CoPtPd5 [R3m, #160] by MACE-MPA-0 (machine-learned potential) -> lowest optical phonon at the zone centre (negative if imaginary) 37.14 cm⁻¹